DFT results

According to r2SCAN+rVV10, Zn8SeS7 (space group Pmn21) has a shear modulus of 34 GPa and a Young's modulus of 89 GPa.
According to r2SCAN+U, Cu2Mo3O12 (space group R-3c) has a largest atomic moment of 1.10 μB, a magnetisation of 0.16 T and a lead of parallel spins over the best other order of 2 meV per magnetic atom.
According to r2SCAN, a (110) slab of FeB-type ZrSi has a work function of 3.7 eV.
According to r2SCAN, LiCa3SiS3 (space group I-43m) has an energy of formation of -1.8 eV per atom.
According to r2SCAN+U, Ni(BF4)F (space group I-4) has an energy of formation of -2.7 eV per atom.
At the DD-RSH-CAM with spin-orbit coupling level, ScInAl2O6 (space group Pmc21) shows a theoretical band gap of 6.6 eV.
At the r2SCAN+rVV10, averaged at 300 K level, HgCl2 (space group P42/mnm) shows a mean hole mass of 0.96 mₑ.
At the the study of doping limits (r2SCAN+rVV10, against HSE06's band edges) level, LaCu2AlS4 (space group P3121) shows a p-type doping limit above the valence-band top of -0.07 eV and a n-type doping limit below the conduction-band bottom of 0.75 eV.
At the r2SCAN level, Mg6PdTe35O78 (space group P1) shows a theoretical band gap of 1.1 eV.
At the r2SCAN level, Cu4Be (space group P4/mmm) shows a net moment of 0.0 μB per atom.
According to r2SCAN+rVV10, Mo2Te3Se (space group Cmce) has a volume of 25 Å³ per atom.
At the r2SCAN+rVV10 level, Y4Bi2O (space group I4/mmm) shows a density of 7.45 g/cm³, an energy above competing phases of 123 meV/atom, a cohesive energy of 5.11 eV/atom and a states at Fermi level of 0.40 per eV per atom.
At the r2SCAN for the defects, against the other code's G0W0 band edges level, cubic CdTe shows a p-type doping limit above G0W0's valence-band top of 0.31 eV and a n-type doping limit below G0W0's conduction-band bottom of -0.76 eV.
At the r2SCAN level, the (211) surface of antiperovskite Ca3PbO (space group Pm-3m) shows a surface energy of 0.9 J/m².
At the r2SCAN level, BN (space group F-43m) shows a net moment of 0.0 μB per atom.
According to RPA, on RPBE's structures, the (110) surface of Cu2PdMoTe4 (space group P-42m) (sites: 2) (remark: relaxed again to a volume 8% larger than its try's) has an adsorption energy of CO in the RPA of -1.13 eV.
According to r2SCAN+rVV10, the (20-1) surface of AgHg2InS4 (space group Cm) has a surface energy of 0.4 J/m².
At the r2SCAN level, a (011) slab of K4ZnO3 (space group P-1) shows a surface energy of 0.3 J/m².
At the the study of a defect (r2SCAN+rVV10, along one configuration coordinate) level, a substitutional phosphorus impurity at the sulfur site (P_S) in ZnBe2S3 (space group Cmc21) shows a room-temperature width of the acceptor's emission band of 0.46 eV and a defect's Huang-Rhys factor of 9.2.
According to r2SCAN, a (110) slab of FeBi2 (space group I4/mcm) has an adsorption energy of O by r2SCAN of 1.13 eV.
According to r2SCAN, Sr3(BO3)2 (space group R-3c) has an energy of formation of -3.1 eV per atom.
At the HSE06 level, ZnS2 (space group P-421m) shows a theoretical least direct gap of 3.50 eV, a density of 2.94 g/cm³ and an energy above competing phases of 147 meV/atom.
According to r2SCAN, CaPr2Y2Pt2Bi (space group I-42m) has an energy above competing phases of 51 meV/atom and a states at Fermi level of 0.88 per eV per atom.
At the r2SCAN level, CoPt3 (space group Cmmm) shows a shear modulus of 85 GPa and a Young's modulus of 230 GPa.